Calculated properties

ScNi2Pt2Au [Imm2]; PBEsol; bulk modulus K: 200 GPa
trirutile VTa2O6, antimony at the tantalum position (Sb_Ta), 1 in 8; PBEsol (remark: not the ground state); net magnetic moment of the simulation cell (spin only): 10 μB; maximum local spin moment: 1.756 μB
ZnIrCrTi [F-43m]; r²SCAN; magnetic moment per atom: 0.75 μB/atom
Mg4Ti2SiGeN8 [Pm]; PET-OMat-S+D3(BJ) (machine-learned potential); bulk modulus K: 154 GPa
Zn2CdBe2Se5 [R3m], neutral selenium-site vacancy (VSe) (next to 4 Zn), 40-atom cell, from the pure elements; PET-MAD-S 1.6+D3(BJ) (machine-learned potential); formation energy: 4.08 eV
In12MgCa3 [P4/mmm], neutral calcium-site vacancy (VCa) (site 1 of 2), 32-atom cell, from the pure elements; r2SCAN-L (remark: doubtful: it includes the strain energy of another functional's geometry); formation energy: 1.69 eV
Hf3Si2(101) surface [P4/mbm], 4.8 Å film; PBEsol; density of states within about 0.2 eV of the Fermi energy: 0.968 states/eV per atom
ordered Mg0.25Cd0.5Zn0.25S0.75Te0.25 [Pm]; PET-MAD-S 1.6 (machine-learned potential); formation enthalpy: -0.97 eV/atom
Ag9Cu [P4/mmm], (101) surface, 8.5 Å film; HSE06 (remark: doubtful: it includes the strain energy of another functional's geometry); surface energy σ: 0.96 J m⁻²
Pt3V2S3Se7, neutral platinum-site vacancy (v_Pt) (site 2 of 3) in a sheet, 30-atom cell; HSE06; computed max. energy gap near EF: 1.090 eV; computed HOMO-LUMO gap: 1.090 eV; net magnetic moment of the simulation cell (spin only): 4 μB; maximum local spin moment: 1.224 μB
zeta-Ti4N3; MEAM (force field); lowest zone-center optical phonon frequency (negative if imaginary): 133.9 1/cm
ordered LaP0.2As0.8(100) surface [Immm], 4.3 Å film; LDA; ionization potential (IP): 3.59 eV